formula; symmetry; system; functional; result; experiment
Ni2RuCuAl2; P-4m2; -; GGA-PBEsol; "calculated density 6.318 g/cm³; mean nearest-neighbor separation 2.393 Å; a-axis lattice constant 4.117 Å; unit-cell parameter c 5.211 Å; average nearest-neighbor distance at the 10-coordinate Ru site 2.478 Å"; -
alpha-MnTe; P63/mmc; -2% biaxial strain in the (0001) plane; GGA-PBE; "calculated density 6.508 g/cm³; lattice strain perpendicular to the (0001) planes 1.745 %"; unstrained MnTe (hexagonal, P63/mmc): density = 6 g/cm³ (298 K)
NbSn3S8; P-6m2; -; PBE+D3(BJ); "calculated density 4.641 g/cm³; mean nearest-neighbor separation 2.580 Å; a-axis lattice constant 3.518 Å; unit-cell parameter c 23.55 Å; average nearest-neighbor distance at the 3-coordinate S site 2.580 Å"; -
Bi2ScAlO6; C2/m; -; GGA-PBEsol; "calculated density 7.839 g/cm³; mean nearest-neighbor separation 1.986 Å; a-axis lattice constant 5.865 Å; unit-cell edge length b 5.500 Å; unit-cell parameter c 7.697 Å; conventional unit-cell parameter β 91.19 degrees"; -